When antiperovskite Sc3InN (Pm-3m) (-4.5% biaxial strain in the (001) plane) is calculated with PBEsol, the density of states within about 0.2 eV of the Fermi level is 0.432 states/eV per atom, the energy relative to the unstrained cell is 66.04 meV/atom and the mean in-plane stress, positive in tension is -14.98 GPa.

We ran r2SCAN on wurtzite Si0.5Ge0.5 and found that its volume is 21 Å³/atom.

When face-centered cubic iridium (under an applied pressure of 8 GPa) is calculated with PBE, the density of states within about 0.2 eV of the Fermi level is 0.906 states/eV per atom and the mean Fermi velocity is 7.978 10⁵ m/s.

We ran PBE on NbSiCSn (R3m, rhombohedral) (under an applied pressure of 3 GPa) and found that its lattice constant a is 3.171 Å, its lattice constant c is 46.10 Å, its density is 6.249 g/cm³, its mean distance to the nearest neighbour is 2.206 Å and its mean distance from the Nb site to its first shell of neighbours is 2.942 Å.

We ran PBE on wurtzite InSb (P63mc) (+3.6% biaxial strain in the (11-20) plane) and found that its computed band gap is 0.0 eV. As measured, unstrained InSb (zincblende, F-43m) has a band gap of 0.17 eV (300 K).

We ran rev-vdW-DF2 on h-BN (P63/mmc) (remark: doubtful) and found that its hole mass (harmonic mean over directions) is 0.966 m_e.

When cubic boron arsenide (F-43m, cubic) is calculated with PBEsol, the lattice constant a is 4.781 Å, the density is 5.212 g/cm³ and the mean distance to the nearest neighbour is 2.070 Å. In experiments on it, a = 4.777 Å (cubic, 298 K) and the density is 5.22 g/cm³ (zincblende, 300 K).

When Cu (Fm-3m) (+0.8% biaxial strain in the (001) plane) is calculated with MEAM (force field), the energy relative to the unstrained cell is 0.561 meV/atom and the mean in-plane stress, positive in tension is 0.937 GPa.